Calculated properties

Compound	System	Functional	Remark	Si–Cl distance of the forming or breaking bond in the activated complex [angstrom]	Ta–O distance of the forming or breaking bond in the activated complex [angstrom]	Si–O distance of the forming or breaking bond in the activated complex [angstrom]	Ta–Cl distance of the forming or breaking bond in the activated complex [angstrom]
a-SiO<sub>2</sub> (4.1 OH/nm²)	reaction O-[C3H9Si]* + TaCl5 → O-TaCl4* + [C3H9Si]Cl at a full inhibitor layer of (dimethylamino)trimethylsilane (bound by SiMe3(NMe2) + H* → SiC3H9* + C2H7N; 2.8 per nm²), supercell area of 1.45 nm²	r²SCAN+rVV10	an unconfirmed saddle; one patch of a glass that a learned potential made; the slab has a lower form	3.40	2.00	2.98	2.38